Simulation summary

compound  system  method  remark  E_B(Mo 3d5/2) (E_F = 0, calibrated to one experimental line) [eV]  XPS chemical shift of Mo 3d5/2 from the substrate component [eV]
bare Mo(110)  surface Mo atom (bonded to 10 Mo, and to C of the adsorbate; level with the adsorbate-free surface's top heavy atom; one of 3 alike) beside the adsorbed product of the step AlMe3 → AlMe2* + Me*, coverage 0.89 per nm²  RPBE ΔSCF on r²SCAN+rVV10 geometries  its lab check passed, but had no case like this; the product may have lower forms  227.71  -0.19